Within r2SCAN meta-GGA, rhombohedral NaVF3 (sodium vanadium fluoride) (R3c, #161) is found to have a ΔE_f of -3.02 eV/atom.
Th3P4-type titanium(IV) nitride (I-43d, #220) was studied in DFT (PBE), where its ΔE_f equals -1.23 eV/atom.